First-principles data

According to HSE06 hybrid DFT, H_i in rutile titania (space group P4_2/mnm) (charge 0, spin 1/2, about C1 symmetry, nucleus: O with 3 Ti at 1.88 to 1.98 Å, 1.98 Å from the atom with the most spin) has a l = 1 component of the spin population in the atom's PAW sphere of -0.009 electrons. At the r²SCAN-D4//PBE0-D3(BJ) level, the gas-phase reaction TiCl3(NH2) → TiCl2(NH2) + Cl shows a bond dissociation energy at 298 K (as an enthalpy) of 415.0 kJ mol⁻¹. According to RPBE, Li_Ni in nickel has a m_loc (solute) of 0.0 μB and a change in total magnetic moment due to the defect of -1.2 μB. At the r²SCAN+rVV10 level, Ti(NMe2)4 adsorbed on Si(100)-(2×1), with one NH2 and one H on each dimer, and every NH2 on the same side of the row (coverage 0.85 per nm², intact) shows a Bader charge on the adsorbate (net, positive for electron loss) of 0.01 e and a VL shift upon adsorption of -0.43 eV. At the r²SCAN+rVV10 level, the reaction In-O + H2O → In-OH + H-O of one molecule with one In-O bond in a-InGaZnO4 (at one 2.19 Å bond picked as typical, with the attacked In bonded to 6 O, and the leaving O to 4 In at angles of 108°, 112° and 139° to the bond, at the transition state) (remark: a learned potential made the glass; the attacked bond doesn't fully break) shows a q_Bader(attacked In) of 1.99 e, a leaving O Bader charge of -1.32 e, a net Bader charge on the reacting molecule's O of -1.33 e and a partial charge (Bader) on the transferred H of 0.62 e. According to transition-state theory on r²SCAN+rVV10, the reaction [C6H14Si]H* + RuO4 → [C6H14Si]ORuO2(OH)* at a full inhibitor layer of butyl(dimethylamino)dimethylsilane (bound by SiMe2(nBu)(NMe2) + H* → SiC6H15* + C2H7N; 2.1 per nm²), less one molecule per cell, on a-SiO2 with a surface OH coverage of 4.1 per nm² (1.45 nm² cell, gas at 10 Pa) (remark: not checked against measurements; one patch of a glass that a learned potential made; the slab has a lower form; with estimated vibrations) has an Arrhenius activation energy of the reaction from the adsorbed state at 250 °C of 1.02 eV, a log10 of the prefactor of the reaction from the adsorbed state in s⁻¹ at 250 °C of 12.1, a log10 of the first-order rate constant for reaction of the adsorbed species, in s⁻¹, at 250 °C of 2.2, a log10 of the reverse rate constant in s⁻¹ at 250 °C of -2.3 and a log10 of the reactive sticking coefficient at 250 °C of -9.0. According to r²SCAN + one-dimensional multiphonon theory with HSE06 coupling, Si_Hf in monoclinic hafnium dioxide (net spin 1 μB at charge -1 and 0 μB at charge -2) (remark: such values missed their lab check badly, and real capture can be far faster) has a direct multiphonon electron capture cross-section at 300 K, charge state -1 of 4e-18 cm². At the RPBE on rescaled rev-vdW-DF2 geometries level, I in place of one Rh atom in the top plane of the stepped Rh(211) surface (I relaxes off the site) (remark: the same calculation in rev-vdW-DF2 missed its lab check on pure metals) shows a substitutional formation energy E_f (μ_I from gaseous HI minus 1/2 H2, μ_Rh from bulk solid Rh) of -1.47 eV and an impurity segregation energy, E(this site) − E(same site type 4.5 Å deep) of -4.39 eV. According to DLPNO-CCSD(T)/CBS//B3LYP-D4 plus ωB97M-V/SMD solvation, the reaction producing AlFCl(OH)(H2O) plus Al(OH)3(H2O) from Al(OH)2(OAlF(OH)(H2O))(H2O) and HCl in aqueous medium (undissociated molecules at 1 mol/L in pure water, no explicit solvent) (remark: checked against only a few measurements) has a ΔG of reaction (25 °C) of -0.1 kJ mol⁻¹. According to transition-state theory on r²SCAN+rVV10, a single Rh adatom on a clean WC(0001) slab terminated by W (remark: this method missed its lab check on barriers) has a hopping rate per path in the easiest direction at 25 °C of 26 s⁻¹, a hopping rate per path in the easiest direction at 100 °C of 4700 s⁻¹, a hopping rate per path in the easiest direction at 250 °C of 1.8e+06 s⁻¹ and a hopping rate per path in the easiest direction at 400 °C of 4.8e+07 s⁻¹. According to r²SCAN with HSE06 band edges, Mn_i in 3C-silicon carbide (remark: a lower state may be missing; a further charge may be stable) has a most positive stable charge state of 2 e and a minimum stable charge state of 0.00 e. According to RPBE ΔSCF on r²SCAN+rVV10 geometries, a surface Ru atom (bonded to 6 Al and 4 Ru, and to S of the adsorbate; 0.1 Å above the adsorbate-free surface's top heavy atom; one of 2 alike) beside intact adsorbed MeSH on clean RuAl(110) surface (coverage 1.00 per nm²) (remark: its lab check passed, but had no case like this; at best metastable, as a reacted form is lower) has a binding energy offset of the ruthenium 3d5/2 photoemission peak from the substrate's own peak of 0.20 eV. According to harmonic transition-state theory on RPBE//rev-vdW-DF2, the reaction SiOC(CH3)(CHC(CH3)(O))* → acac* + Si* on Si-terminated NiSi2(111) (acac: acetylacetonate) has a log10 k_fwd (s⁻¹) at 200 °C of 5.4, a log10 k_fwd (s⁻¹) at 300 °C of 7.0, a log10 k_fwd (s⁻¹) at 400 °C of 8.0 and a log10(k_rev/s⁻¹) at 300 °C, per site at unit coverages of 4.6. According to rev-vdW-DF2, the oxygen atom adsorbed on the Si termination of Mo3Si(110) (1.5 O atoms/nm², most stable site) has a largest shift in a host atom's position of 0.18 Å and an elastic strain energy stored in the host lattice of 0.16 eV. According to r²SCAN+rVV10, initially clean Cu(111) after adsorption of 1.5 F atoms per nm² (0.66 nm² cell) (remark: from a provisional projection) has a baseline mean ICOHP per surviving Cu–Cu back bond, prior to modification, surface Cu that goes on to bond 1 added F of -0.86 eV and a mean ICOHP of remaining copper–copper back bonds after the modification at surface Cu attached to 1 added F of -0.78 eV. At the r²SCAN+rVV10//rev-vdW-DF2 level, dissociation of adsorbed Al(CH3)I into Al(CH3)* and I* on Al-terminated θ-CuAl2(001) (remark: this method puts whole depositions too far uphill) shows a ΔEr (each adsorbed species calculated separately) of 0.01 eV.